Simulation summary

Crystal, Case, Functional, Remark, E_seg vs. substitutional solute in bulk Mo (E_seg < 0: segregation favored) [eV]
S at the Σ7 (321)[1̄11] symmetric tilt grain boundary in bcc Mo, "most stable interstitial site, one solute atom per 0.93 nm²", r2SCAN, this method missed its lab check, -2.47